{"formula": "a-Te0.3333O0.6667", "case": "interstitial Ag atom, mean over sites", "xc": "HSE06", "remark": "this method failed its lab check; a learned potential made the glass", "(−1/+1) thermodynamic transition level above the valence band edge [eV]": 2.40, "(−1/+1) thermodynamic transition level below the conduction band edge [eV]": 1.52}